First-principles data

DFT (PBEsol) run on GeSi5N8 (R-3m, no. 166), -3% biaxial strain in the (0001) plane finished: lattice strain Δd/d_0 of the (0001) planes = 0.817 %
DFT (PBEsol) run on SnSi7C4Ge4 (P3m1, no. 156), +1.6% biaxial strain in the (0001) plane finished: unit-cell edge length a = 3.586 Å, lattice parameter c = 23.55 Å, calculated density = 4.140 g/cc, avg. NN distance r_NN = 2.075 Å, shortest center-to-vertex distance in the Ge coordination polyhedron = 2.289 Å, longest Ge bond length in the first coordination shell = 2.387 Å
DFT (PBE) run on HfZrCN (P1, no. 1) finished: calculated density = 9.899 g/cc, avg. NN distance r_NN = 2.287 Å, unit-cell edge length a = 6.381 Å, b-axis length = 6.391 Å, lattice parameter c = 6.446 Å
PBEsol+D3(BJ)-ATM run on ZrTiO4 (I-4m2, no. 119), +2% biaxial strain in the (001) plane finished: directional harmonic mean hole mass ⟨1/m_h*⟩⁻¹ = 2.195 m0, strain energy E_s = 8.468 meV atom⁻¹, mean in-plane normal stress in the tension-positive convention = 5.417 GPa